InF3(01-12), reaction In* + 3 F* + NMe3(g) → In vacancy + InF3(NMe3)(g) at a top In atom (originally bonded to 6 F), 1.17 nm² supercell
functional: r2SCAN+rVV10
remark: not checked against measurements
overall reaction energy, normalized per atom removed: 3.27 eV

amorphous In-Ga-Zn-O (In:Ga:Zn = 3:2:1), O atom (bonded to 2 In and 1 Ga; 2.68 Å from the defect) at an O vacancy holding one H (charge +1; as H on metal; the missing O was bonded to 1 In and 2 Ga; nearest metals Ga at 1.7 Å, Ga at 2.1 Å, In at 2.5 Å, Ga at 3.0 Å and Zn at 3.6 Å)
functional: LAK on r2SCAN geometries
remark: such values missed their lab check; a learned potential made the glass
oxygen-17 quadrupolar coupling C_Q: 5.03 MHz

amorphous GaZnO_x (Ga/Zn = 1/5), O atom (bonded to 4 Zn at 1.93 to 2.08 Å), defect-free, melt-quenched sample 4
functional: HSE06 on r2SCAN geometries
remark: such values missed their lab check; a learned potential made the glass
oxygen-17 quadrupolar coupling C_Q: 4.06 MHz

NH3-assisted hydrolysis of the Si–N bond in the silicon nitride cluster model Si(NHSiH3)2(NH2)-NHSiH3 in aqueous solution, associative pathway, 3 additional explicit waters, etchant concentration 1 mol/L
functional: ωB97M-V/C-PCM//B3LYP-D4
remark: this method missed its lab check
Gibbs free energy of the third intermediate (adduct) relative to the separated reactants at 25 °C: 68.7 kJ/mol
ΔG of adduct intermediate IM4 with respect to the separate reactants at 25 °C: 59.4 kJ/mol
G(TS5, Si–N cleavage) − G(separated reactants) at 25 °C: 60.3 kJ/mol
relative Gibbs energy of the post-reaction complex (25 °C, separated reactants as zero): -9.4 kJ/mol

silicon carbodiimide nitride in Aea2, no. 41, Al-for-C substitution
functional: DD-RSH-CAM
remark: the carriers may be the host's own; a charge may not be stable; this method missed its lab check
transition level ε(3-/1-) measured from the VBM: 5.58 eV
transition level ε(3-/1-) measured down from the CBM: 1.88 eV

otherwise clean InN(10-10) surface, reaction In(CH3)3(g) + NH2* → NH(In(CH3)2)* + CH4(g) (exchange with a surface group; the two bonds swap partners) at a surface In atom, H bonded to a neighbouring N, A = 1.61 nm² per cell
functional: r2SCAN+rVV10
remark: other bonds change too; the surface rearranged as it relaxed
ZPE(TS) − ZPE(initial state of the path): -0.16 eV
ZPE correction to the apparent activation barrier, measured from the separated reactants: -0.11 eV
ZPE contribution to the overall reaction energy, with reactants and products both at infinite separation: -0.02 eV

O interstitial near the amorphous HfO2/amorphous SiO2 interface, interface 1, 5.0 Å into a-SiO2, charge 0: bonded to 1 O + 1 Si, charge -2: bonded to 2 Si
functional: r²SCAN
remark: one site in one model; the same calculation in HSE06 missed its lab check
U_eff (q = -1): 0.17 eV

coherent Si0.5Ge0.5/Si(001) heterostructure with Si0.5Ge0.5 strained to the substrate, Si atom (bonded to 2 Si at 2.36 to 2.49 Å and 1 Ge at 2.40 Å; 2.0 Å from the defect's centre; 2.1 Å into the Si0.5Ge0.5 from the interface) at a Ge vacancy (charge 0; 3.5 Å into the Si0.5Ge0.5 from the interface) in a stack
functional: r2SCAN ΔSCF on HSE06 geometries
remark: atoms' shifts narrowly missed their lab check; one small model of the interface; the frozen core made Si's shifts 12% too large in test molecules
ΔE_B(Si 2p) relative to the same atom in the defect-free system: -0.05 eV

amorphous indium gallium zinc oxide (In:Ga:Zn = 2:3:1 in atomic ratio) with interstitial hydrogen, E_F at the CBM, referenced to ½H2
functional: HISS
remark: a learned potential made the glass; the activation energy is too high, to judge by measurements
standard deviation over samples of the minimum E_form plus long-range migration barrier, charge state +1: 0.12 eV

cubic zinc monosulfide, N-for-S substitution
functional: HSE
remark: not converged with the cell's size; a lower state may be missing; the host's gap may be too narrow; not checked against measurements
transition level ε(1-/0) measured from the VBM: 0.28 eV
transition level ε(1-/0) measured down from the CBM: 3.10 eV

rock-salt zirconium(III) nitride in Fm-3m, no. 225, Ni-for-Zr substitution
functional: RPBE
remark: not checked against measurements
relaxation volume: -0.4 Å^3
biaxial strain coefficient of the formation energy, (001) plane, tensile strain positive: 10 meV/%
dE_f/dε (uniaxial stress ∥ [100], tensile ε > 0): 4 meV/%

low-cristobalite SiO2(101) with 4.9 OCH3 per square nanometre, etch step (*O)3Si(OCH3) + H2O(g) → (*O)2Si(OCH3)(OH) + *OH (H2O breaking the Si-O back bond), cell area 1.63 nm²
functional: HSE06-D3(BJ)//r2SCAN+rVV10 with a CCSD(T) cluster correction
remark: r2SCAN+rVV10 missed its lab check on barriers
ΔE‡ relative to the adsorbed reactants: 1.95 eV
TS energy relative to isolated reactants: 1.58 eV
E_a,rev: 1.20 eV

the reactant complex of the gas-phase silylation CoCl2 + SiHCl3 → Co(SiCl3)Cl + HCl, quartet
functional: ωB97X-D3(BJ)
entropy change from the isolated reactants at 298 K and 1 bar: -138.8 J/(mol K)
d(Co–Cl) of the additional bond between the reactants: 2.61 Å
bond order (Mayer) of the additional Co···Cl bonding interaction between the reactants: 0.24
Hirshfeld charge of the first reactant fragment: -0.30 e
net unpaired spin population on the atoms from the first reactant: 2.92

an adatom of Al on the S face on free-standing monolayer WSSe (Janus 2H)
functional: HSE
remark: depends on the cell's size; not checked against measurements
binding energy of the free neutral atom to the sheet (positive if bound): 1.08 eV

zirconium boride in P6/mmm, no. 191, vacancy-mediated migration of Si, replacing zirconium, with a zirconium-site vacancy as its partner
functional: PBEsol on r2SCAN geometries
remark: the same calculation in r2SCAN missed its lab check; may not be converged with the cell's size
activation energy of diffusion at a fixed vacancy concentration: 3.63 eV

wurtzite Al0.833Mg0.083Hf0.083N, 180° domain wall, (11-20) wall plane, armchair domain wall, single random-alloy snapshot (240 sites)
functional: r2SCAN on r2SCAN+rVV10 geometries
remark: not checked against measurements
domain wall energy: 255 mJ/m²
average domain wall migration barrier per unit area for a one-step advance of a flat wall: 234 mJ/m²